With RPBE ΔSCF on r2SCAN+rVV10 geometries, we obtain for a surface Ru atom (bonded to 6 Al and 4 Ru, and to 2 C of the adsorbate; 0.2 Å above the adsorbate-free surface's top heavy atom) beside intact adsorbed CoCp2 on bare, unpassivated (110) RuAl (adsorbed at an areal density of 1.00/nm²) (remark: its lab check passed, but had no case like this; partly dissociated, with a bond stretched by over 18%; may be in another magnetic state; its calibration, in a metal, may not carry over; at best metastable, as a reacted form is lower) a Ru 3d5/2 BE (vs. EF, one-point calibration to experiment) of 279.03 eV. With RPBE ΔSCF on r2SCAN+rVV10 geometries, we obtain for a surface Ru atom (bonded to O and 9 Ru, and to O of the adsorbate; 1.1 Å below the adsorbate-free surface's top heavy atom) beside the adsorbed product of the step MeOH → OMe* + H* (MeOH dissociates at a bond to H) on Ru(0001), with a quarter layer of O in hcp hollows (2×2) (coverage 0.99 per nm²) (remark: the product may have lower forms) a Ru 3d5/2 BE (vs. EF, one-point calibration to experiment) of 280.24 eV and a Ru 3d5/2 core-level shift with respect to the substrate line of 0.25 eV.